With r2SCAN with half a core hole, we obtain for an O atom (neighbours Zn at 1.91 Å (which has 4 O), Zn at 1.98 Å (4 O), Zn at 1.99 Å (4 O), Zn at 2.08 Å (5 O)) in a-In–Ga–Zn–O with cation ratio In:Ga:Zn = 1:3:6 (defect-free quenched configuration #1, spectral broadening 1 eV, measured ZnO peak used as the energy calibration standard) (remark: not checked against measurements; a learned potential made the glass) a peak cross-section of the O K-edge absorption (1st of 2 peaks) of 1.13 Mb and a peak cross-section of the O K-edge absorption (2nd of 2 peaks) of 1.12 Mb.

With r2SCAN with a full core hole, we obtain for an O atom (of a hydroxyl; neighbours In at 2.10 Å (which has 4 O), In at 2.26 Å (6 O); H at 0.979 Å; 0.98 Å from the defect) at interstitial H (charge +1; as a hydroxyl; nearest metals Zn at 2.5 Å, Zn at 2.6 Å, In at 2.6 Å, In at 2.6 Å and In at 2.8 Å) in a-In–Ga–Zn–O with cation ratio In:Ga:Zn = 5:1:6 (1 eV broadening, energies calibrated against the measured ZnO peak) (remark: not checked against measurements; a learned potential made the glass) a peak cross-section of the O K-edge absorption (1st of 2 peaks) of 1.32 Mb and a peak cross-section of the O K-edge absorption (2nd of 2 peaks) of 0.44 Mb.

With LAK with a full core hole on r2SCAN geometries, we obtain for an O atom (neighbours Ga at 1.83 Å (which has 4 O), In at 2.19 Å (6 O), In at 2.21 Å (6 O)) in a-InGaZnO4 (low density, 5.53 g/cc) (quenched configuration 3, free of defects, after an energy-lowering rearrangement, broadening width 1 eV, measured ZnO peak used as the energy calibration standard) (remark: not checked against measurements; a learned potential made the glass) a peak cross-section of the O K-edge absorption (1st of 2 peaks) of 1.04 Mb and a peak cross-section of the O K-edge absorption (2nd of 2 peaks) of 0.74 Mb.

With LAK with a full core hole on r2SCAN geometries, we obtain for an O atom (neighbours In at 2.11 Å (which has 5 O), In at 2.11 Å (5 O), In at 2.15 Å (5 O), In at 2.30 Å (5 O)) in amorphous form of In2O3 (defect-free quenched configuration #3, spectral broadening 1 eV, measured ZnO peak used as the energy calibration standard) (remark: not checked against measurements; a learned potential made the glass) a peak cross-section of the O K-edge absorption (1st of 3 peaks) of 1.31 Mb, a peak cross-section of the O K-edge absorption (2nd of 3 peaks) of 0.46 Mb and a peak cross-section of the O K-edge absorption (3rd of 3 peaks) of 0.42 Mb.

Calculations on an O atom (of a hydroxyl; neighbours In at 2.07 Å (which has 5 O), In at 2.16 Å (6 O); H at 0.999 Å; 1.0 Å from the defect) at interstitial H (charge +1; as a hydroxyl; nearest metals In at 2.7 Å, In at 2.8 Å, In at 2.9 Å, In at 3.0 Å and In at 3.1 Å) in a-In–Ga–Zn–O with cation ratio In:Ga:Zn = 4:1:1 (1 eV broadening, energies calibrated against the measured ZnO peak) with r2SCAN with half a core hole (remark: not checked against measurements; a learned potential made the glass; includes a lasting rearrangement of the glass) yield a peak cross-section of the O K-edge absorption (1st of 3 peaks) of 0.80 Mb, a peak cross-section of the O K-edge absorption (2nd of 3 peaks) of 0.81 Mb and a peak cross-section of the O K-edge absorption (3rd of 3 peaks) of 1.22 Mb.

Calculations on an O atom (of a hydroxyl; neighbours Zn at 1.97 Å (which has 5 O), In at 2.10 Å (6 O); H at 1.011 Å; 1.01 Å from the defect) at interstitial H (charge +1; as a hydroxyl; nearest metals Zn at 2.3 Å, In at 2.5 Å, Zn at 2.7 Å, Zn at 2.7 Å and Zn at 2.8 Å) in non-crystalline In-Zn oxide of metal composition In:Zn = 1:3 (1 eV broadening, energies calibrated against the measured ZnO peak) with LAK with a full core hole on r2SCAN geometries (remark: not checked against measurements; a learned potential made the glass; includes a lasting rearrangement of the glass) yield a peak cross-section of the O K-edge absorption (the only peak) of 1.45 Mb.

Calculations on an O atom (neighbours Ga at 1.83 Å (which has 4 O), Zn at 1.96 Å (5 O), In at 2.14 Å (5 O)) in a-In–Ga–Zn–O with cation ratio In:Ga:Zn = 1:2:1 (defect-free quenched configuration #3, spectral broadening 1 eV, measured ZnO peak used as the energy calibration standard) with LAK with a full core hole on r2SCAN geometries (remark: not checked against measurements; a learned potential made the glass) yield a peak cross-section of the O K-edge absorption (1st of 4 peaks) of 1.03 Mb, a peak cross-section of the O K-edge absorption (2nd of 4 peaks) of 0.89 Mb, a peak cross-section of the O K-edge absorption (3rd of 4 peaks) of 0.71 Mb and a peak cross-section of the O K-edge absorption (4th of 4 peaks) of 0.43 Mb.

Calculations on an O atom (neighbours Ga at 1.94 Å (which has 5 O), Zn at 2.00 Å (4 O), Zn at 2.11 Å (5 O), In at 2.11 Å (5 O)) in a-In–Ga–Zn–O with cation ratio In:Ga:Zn = 1:1:4 (defect-free quenched configuration #1, spectral broadening 1 eV, measured ZnO peak used as the energy calibration standard) with LAK with a full core hole on r2SCAN geometries (remark: not checked against measurements; a learned potential made the glass) yield a peak cross-section of the O K-edge absorption (1st of 2 peaks) of 0.95 Mb and a peak cross-section of the O K-edge absorption (2nd of 2 peaks) of 0.79 Mb.

Calculations on an O atom (neighbours In at 2.02 Å (which has 5 O), In at 2.06 Å (6 O), In at 2.16 Å (5 O)) in amorphous In-Zn oxide (In:Zn = 1:1) (defect-free, quenched sample 1, 1 eV broadening, energy scale calibrated to ZnO's measured peak) with r2SCAN with half a core hole (remark: not checked against measurements; a learned potential made the glass) yield a peak cross-section of the O K-edge absorption (1st of 2 peaks) of 1.09 Mb and a peak cross-section of the O K-edge absorption (2nd of 2 peaks) of 0.95 Mb.

With r2SCAN with a full core hole, we obtain for an O atom (neighbours Ga at 1.84 Å (which has 4 O), Zn at 2.00 Å (4 O), In at 2.20 Å (6 O), In at 2.44 Å (6 O)) in a-In–Ga–Zn–O with cation ratio In:Ga:Zn = 5:1:3 (defect-free quenched configuration #2, spectral broadening 1 eV, measured ZnO peak used as the energy calibration standard) (remark: not checked against measurements; a learned potential made the glass) a peak cross-section of the O K-edge absorption (1st of 3 peaks) of 1.17 Mb, a peak cross-section of the O K-edge absorption (2nd of 3 peaks) of 0.93 Mb and a peak cross-section of the O K-edge absorption (3rd of 3 peaks) of 0.33 Mb.

With LAK with a full core hole on r2SCAN geometries, we obtain for an O atom (neighbours Ga at 1.85 Å (which has 4 O), In at 2.19 Å (6 O), In at 2.28 Å (6 O), In at 2.36 Å (6 O)) in a-In–Ga–Zn–O with cation ratio In:Ga:Zn = 3:1:2 (defect-free quenched configuration #3, spectral broadening 1 eV, measured ZnO peak used as the energy calibration standard) (remark: not checked against measurements; a learned potential made the glass) a peak cross-section of the O K-edge absorption (1st of 3 peaks) of 1.19 Mb, a peak cross-section of the O K-edge absorption (2nd of 3 peaks) of 0.66 Mb and a peak cross-section of the O K-edge absorption (3rd of 3 peaks) of 0.74 Mb.

With r2SCAN with a full core hole, we obtain for an O atom (neighbours In at 2.10 Å (which has 5 O), In at 2.15 Å (6 O), In at 2.19 Å (5 O), In at 2.32 Å (6 O)) in a-In–Ga–Zn–O with cation ratio In:Ga:Zn = 10:1:1 (defect-free quenched configuration #2, spectral broadening 1 eV, measured ZnO peak used as the energy calibration standard) (remark: not checked against measurements; a learned potential made the glass) a peak cross-section of the O K-edge absorption (1st of 3 peaks) of 1.28 Mb, a peak cross-section of the O K-edge absorption (2nd of 3 peaks) of 0.63 Mb and a peak cross-section of the O K-edge absorption (3rd of 3 peaks) of 0.39 Mb.

With r2SCAN with a full core hole, we obtain for an O atom (neighbours Ga at 1.85 Å (which has 5 O), In at 2.07 Å (5 O), In at 2.09 Å (6 O)) in non-crystalline In-Ga oxide of metal composition In:Ga = 1:1 (defect-free quenched configuration #2, spectral broadening 1 eV, measured ZnO peak used as the energy calibration standard) (remark: not checked against measurements; a learned potential made the glass) a peak cross-section of the O K-edge absorption (1st of 4 peaks) of 1.03 Mb, a peak cross-section of the O K-edge absorption (2nd of 4 peaks) of 0.75 Mb, a peak cross-section of the O K-edge absorption (3rd of 4 peaks) of 0.78 Mb and a peak cross-section of the O K-edge absorption (4th of 4 peaks) of 0.43 Mb.

With r2SCAN with a full core hole, we obtain for an O atom (neighbours Ga at 1.91 Å (which has 5 O), Zn at 1.98 Å (4 O), Zn at 2.06 Å (5 O), In at 2.08 Å (6 O); 3.38 Å from the defect) at an O vacancy (charge 0; the missing O was bonded to 2 In and 1 Zn; nearest metals In at 1.7 Å, Zn at 1.8 Å, In at 1.9 Å, In at 3.3 Å and Zn at 3.3 Å) in a-In–Ga–Zn–O with cation ratio In:Ga:Zn = 3:1:1 (1 eV broadening, energies calibrated against the measured ZnO peak) (remark: not checked against measurements; a learned potential made the glass; it may ionize in a larger cell; includes a lasting rearrangement of the glass) a peak cross-section of the O K-edge absorption (1st of 2 peaks) of 1.18 Mb and a peak cross-section of the O K-edge absorption (2nd of 2 peaks) of 0.98 Mb.